Relaxed structures from a DFT study of Zr on Ta's site at the ⟨100⟩ edge dislocation in Ta (Im-3m)

They can include metastable forms and reference structures, such as a clean host or a free molecule. Learned potentials proposed many of the starting structures, and made any amorphous part.

The defect in the perfect supercell (Ta251Zr), relaxed in PBEsol with the first 46 atoms held:
252
Lattice="22.9729 0 0 11.4865 20.8855 0 0 0 9.2825" pbc="T T T"
Ta 11.487 2.321 0
Ta 11.487 6.962 0
Ta 9.846 9.283 0
Ta 13.127 9.283 0
Ta 16.409 9.283 0
Ta 21.332 11.603 0
Ta 24.614 11.603 0
Ta 27.896 11.603 0
Ta 22.973 13.924 0
Ta 22.973 18.565 0
Ta 11.487 0 2.321
Ta 11.487 4.641 2.321
Ta 9.846 6.962 2.321
Ta 13.127 6.962 2.321
Ta 8.205 9.283 2.321
Ta 11.487 9.283 2.321
Ta 14.768 9.283 2.321
Ta 19.691 11.603 2.321
Ta 22.973 11.603 2.321
Ta 26.255 11.603 2.321
Ta 21.332 13.924 2.321
Ta 24.614 13.924 2.321
Ta 22.973 16.244 2.321
Ta 11.487 2.321 4.641
Ta 11.487 6.962 4.641
Ta 9.846 9.283 4.641
Ta 13.127 9.283 4.641
Ta 16.409 9.283 4.641
Ta 21.332 11.603 4.641
Ta 24.614 11.603 4.641
Ta 27.896 11.603 4.641
Ta 22.973 13.924 4.641
Ta 22.973 18.565 4.641
Ta 11.487 0 6.962
Ta 11.487 4.641 6.962
Ta 9.846 6.962 6.962
Ta 13.127 6.962 6.962
Ta 8.205 9.283 6.962
Ta 11.487 9.283 6.962
Ta 14.768 9.283 6.962
Ta 19.691 11.603 6.962
Ta 22.973 11.603 6.962
Ta 26.255 11.603 6.962
Ta 21.332 13.924 6.962
Ta 24.614 13.924 6.962
Ta 22.973 16.244 6.962
Zr 0 0 0
Ta 3.292 0 0
Ta 6.568 0.001 0
Ta 9.846 0 0
Ta 13.128 0 0
Ta 16.406 0 0
Ta 19.682 0 0
Ta 4.929 2.324 0
Ta 8.206 2.321 0
Ta 14.768 2.321 0
Ta 18.045 2.324 0
Ta 1.673 2.363 0
Ta 6.567 4.643 0
Ta 9.847 4.642 0
Ta 13.127 4.642 0
Ta 16.406 4.643 0
Ta 22.973 4.648 0
Ta 3.29 4.651 0
Ta 19.685 4.651 0
Ta 4.925 6.964 0
Ta 8.206 6.963 0
Ta 14.767 6.963 0
Ta 18.049 6.964 0
Ta 21.333 6.966 0
Ta 24.614 6.966 0
Ta 6.565 9.283 0
Ta 19.691 9.283 0
Ta 22.974 9.284 0
Ta 26.256 9.284 0
Ta 8.204 11.603 0
Ta 11.486 11.602 0
Ta 14.769 11.603 0
Ta 18.051 11.603 0
Ta 9.846 13.92 0
Ta 13.127 13.92 0
Ta 16.411 13.922 0.001
Ta 19.693 13.923 0
Ta 26.254 13.923 0
Ta 29.535 13.923 0
Ta 11.487 16.238 0
Ta 14.775 16.235 0
Ta 18.054 16.243 0
Ta 21.333 16.244 0
Ta 24.613 16.244 0
Ta 27.892 16.243 0
Ta 31.171 16.235 0.001
Ta 13.158 18.522 0.002
Ta 32.787 18.523 0
Ta 16.415 18.562 0
Ta 19.692 18.565 0
Ta 26.254 18.564 0
Ta 29.531 18.562 0
Ta 4.929 0 2.322
Ta 8.206 0 2.32
Ta 14.768 0.001 2.32
Ta 18.045 0.001 2.322
Ta 3.288 2.326 2.322
Ta 6.569 2.322 2.321
Ta 9.847 2.32 2.32
Ta 13.127 2.321 2.32
Ta 16.405 2.323 2.321
Ta 19.686 2.326 2.322
Ta 22.973 2.328 2.322
Ta 4.928 4.644 2.323
Ta 8.208 4.642 2.321
Ta 14.766 4.643 2.321
Ta 18.046 4.644 2.322
Ta 21.331 4.646 2.323
Ta 24.616 4.646 2.323
Ta 6.566 6.964 2.321
Ta 16.408 6.964 2.32
Ta 19.691 6.965 2.321
Ta 22.974 6.966 2.321
Ta 26.256 6.964 2.321
Ta 18.05 9.284 2.32
Ta 21.332 9.284 2.321
Ta 24.615 9.284 2.321
Ta 27.896 9.284 2.321
Ta 6.564 11.602 2.321
Ta 9.845 11.602 2.321
Ta 13.127 11.602 2.321
Ta 16.41 11.602 2.321
Ta 8.204 13.922 2.321
Ta 11.486 13.92 2.321
Ta 14.769 13.921 2.322
Ta 18.052 13.922 2.321
Ta 27.895 13.922 2.32
Ta 9.844 16.241 2.324
Ta 13.129 16.24 2.323
Ta 16.414 16.242 2.323
Ta 19.694 16.244 2.321
Ta 26.252 16.243 2.321
Ta 29.532 16.242 2.323
Ta 11.487 18.559 2.323
Ta 14.774 18.56 2.323
Ta 18.055 18.563 2.321
Ta 21.334 18.565 2.32
Ta 24.613 18.565 2.321
Ta 27.891 18.564 2.321
Ta 31.172 18.561 2.322
Ta 1.671 -0.001 2.36
Ta 21.303 0 2.359
Ta 0 0.001 4.641
Ta 3.296 -0.001 4.642
Ta 6.569 0 4.642
Ta 9.846 0 4.641
Ta 13.128 0 4.642
Ta 16.404 0.001 4.641
Ta 19.678 0.001 4.641
Ta 1.645 2.326 4.641
Ta 4.929 2.327 4.641
Ta 8.209 2.322 4.641
Ta 14.765 2.323 4.641
Ta 18.044 2.327 4.641
Ta 21.329 2.325 4.641
Ta 3.287 4.646 4.641
Ta 6.569 4.645 4.642
Ta 9.847 4.642 4.642
Ta 13.127 4.642 4.641
Ta 16.405 4.645 4.641
Ta 19.687 4.646 4.641
Ta 22.974 4.645 4.641
Ta 4.925 6.964 4.641
Ta 8.207 6.964 4.642
Ta 14.767 6.964 4.641
Ta 18.048 6.964 4.641
Ta 21.333 6.961 4.641
Ta 24.614 6.962 4.641
Ta 6.564 9.283 4.641
Ta 19.691 9.283 4.641
Ta 22.973 9.284 4.641
Ta 26.255 9.283 4.641
Ta 8.205 11.603 4.641
Ta 11.487 11.602 4.641
Ta 14.769 11.604 4.642
Ta 18.05 11.603 4.642
Ta 9.846 13.925 4.641
Ta 13.127 13.925 4.641
Ta 16.411 13.922 4.642
Ta 19.693 13.922 4.641
Ta 26.253 13.922 4.641
Ta 29.535 13.922 4.641
Ta 11.486 16.241 4.642
Ta 14.773 16.24 4.642
Ta 18.055 16.241 4.641
Ta 21.333 16.243 4.641
Ta 24.613 16.244 4.641
Ta 27.891 16.241 4.641
Ta 31.174 16.24 4.641
Ta 13.13 18.561 4.642
Ta 16.416 18.559 4.642
Ta 19.695 18.563 4.642
Ta 26.251 18.564 4.641
Ta 29.531 18.559 4.641
Ta 32.815 18.561 4.642
Ta 1.67 0.001 6.924
Ta 21.303 0.001 6.923
Ta 4.929 0 6.961
Ta 8.206 0 6.963
Ta 14.768 0.001 6.962
Ta 18.045 0 6.96
Ta 3.288 2.325 6.96
Ta 6.569 2.322 6.962
Ta 9.847 2.321 6.962
Ta 13.127 2.321 6.962
Ta 16.405 2.323 6.961
Ta 19.686 2.326 6.959
Ta 22.973 2.328 6.959
Ta 4.928 4.644 6.96
Ta 8.208 4.643 6.962
Ta 14.766 4.642 6.962
Ta 18.046 4.644 6.96
Ta 21.331 4.646 6.959
Ta 24.616 4.646 6.959
Ta 6.565 6.964 6.962
Ta 16.408 6.964 6.962
Ta 19.69 6.965 6.961
Ta 22.973 6.966 6.962
Ta 26.256 6.964 6.961
Ta 18.05 9.284 6.962
Ta 21.332 9.284 6.962
Ta 24.615 9.284 6.962
Ta 27.897 9.284 6.962
Ta 6.564 11.602 6.962
Ta 9.845 11.602 6.961
Ta 13.128 11.602 6.962
Ta 16.41 11.602 6.963
Ta 8.204 13.922 6.961
Ta 11.486 13.92 6.962
Ta 14.769 13.921 6.961
Ta 18.052 13.922 6.963
Ta 27.894 13.922 6.962
Ta 9.844 16.241 6.96
Ta 13.129 16.24 6.96
Ta 16.414 16.242 6.96
Ta 19.694 16.243 6.962
Ta 26.252 16.244 6.962
Ta 29.532 16.243 6.96
Ta 11.487 18.559 6.961
Ta 14.774 18.56 6.96
Ta 18.055 18.563 6.962
Ta 21.334 18.565 6.962
Ta 24.613 18.565 6.962
Ta 27.891 18.564 6.962
Ta 31.172 18.56 6.96
Ta 21.302 2.364 9.281
